Compound, Space group, System, Theory, Result
GeSi5, #156, -1.2% uniaxial strain along [11-20], LDA, mean atomic volume 20 Å³ per atom
CSe2, #136, at 0.5 GPa, HSE06+D3, calculated Eg^dir 2.970 eV
TiPo, P63/mmc, -, GGA-PBEsol, E_f 0.0 eV atom⁻¹
Ni7Pt5, #3, -, GGA-PBEsol, DOS near EF (about ±0.4 eV) 1.468 states/eV per atom; spin polarization near the Fermi level -46.13 %; maximum atom-resolved spin moment 0.785 μB